Computed values

crystal; space group; system; functional; result
Al2 Ga2 N7 Sc3; R3m; -1.2% uniaxial deformation along [112̄0]; hybrid DFT (HSE06); "cell parameter a 3.039 Å; lattice constant c 51.81 Å; density ρ 5.166 g/cc; mean nearest-neighbour distance 2.112 Å; d_min(Ga–first shell) 2.099 Å; largest Ga–ligand distance in the first coordination shell 2.168 Å"
K2 O6 Ta1 Zr1; Fm3̄m; -; DFT (r2SCAN); "cell parameter a 8.174 Å; density ρ 5.429 g/cc; mean nearest-neighbour distance 2.179 Å"